Computed values

## Ca1 Ge1 O6 Se1 (P312, #149)
LDA results
remark: doubtful
harmonic average of the effective mass of holes over crystal directions: 6.329 m₀

## Ga1 Pd1 U1 (P-62m, #189), Zn_Pd (next to 6 Ga and 3 U), 16.7% Zn
SOGGA results
density of states N(E) averaged over approximately EF ± 0.4 eV: 1.862 states/eV per atom
spin polarization ratio near the Fermi energy: 68.80 %
total spin magnetic moment of the cell: 13.51 μB
largest local spin magnetic moment μ_spin: 2.145 μB

## Au3 Mn1 (P63/mmc, #194), (0001) surface plane, 4.7 Å film
r2SCAN results
remark: not the ground state
net magnetization: 1.15 μ_B/atom

## ThAsS (P4/nmm), (101) surface, 14.3 Å film
HSE06 results
calculated E_gap: 0.00 eV

## Ag5 Cu1 (Cm, #8), (010) surface plane, 8.5 Å film
MEAM (force field) results
E_surf: 0.94 J/m²

## Co1 Mo1 O6 Te1 (P21212, #18), sheet, 2 layers
r2SCAN results
remark: not the ground state
harmonic average of the effective mass of holes over crystal directions: 5.810 m₀
largest local spin magnetic moment μ_spin: 2.647 μB

## Ni2B (Pnma), (010) surface, 9.6 Å film
EV93 results
density of states N(E) averaged over approximately EF ± 0.2 eV: 0.560 states/eV per atom

## Hf1 N1 Ti1 (C2/m, #12), (001) surface plane, 19.4 Å film
r2SCAN results
average nearest-neighbor distance ⟨dNN⟩: 2.127 Å
film thickness measured between the outermost atomic centers: 17.08 Å
shortest interatomic distance d_min: 2.050 Å